DFT results

MnFe2Co3(010) slab (#65), thickness t = 12.0 Å | PBEsol | DOS within ~0.2 eV of E_F 1.155 states/eV per atom | spin polarization P close to the Fermi level -23.92 % | highest spin magnetic moment among all atomic sites 3.160 μ_B
BaSn5Te6 (#12) | DD-r2SCANH | theoretical largest energy gap near the Fermi level 0.857 eV | theoretical HOMO-LUMO gap 0.857 eV